Crystal & Symmetry & System & Theory & Workfunction [eV] \\
\hline
Sr$_{5}$Ga$_{2}$ & C2/c, monoclinic & (001) facet, thickness t = 12.1 Å & HSE06 & 2.75 \\
Sc$_{6}$IrAs$_{2}$ & P$\bar{6}$2m, hexagonal & (10$\bar{1}$0) facet, thickness t = 19.0 Å & HSE06 & 2.97 \\
MgPtAgGa & F-43m & (110) surface, 8.9 Å film & HISS & 4.46 \\
CaAu$_{2}$In & P6$_{3}$/mmc, hexagonal & (10$\bar{1}$0) facet, thickness t = 8.1 Å & PBEsol & 3.76 \\